Computed values

We ran revPBE on orthorhombic CsPbBr3 (space group Pnma) and found that its high-frequency dielectric constant is 4.00.
We ran AFQMC on CsCl-type thallium chloride (lattice parameters and atomic positions from r2SCAN+rVV10) and found that its binding energy per atom relative to free atoms is 3.01 eV/atom. When it is measured, the cohesive energy is 121.7 kcal/mol.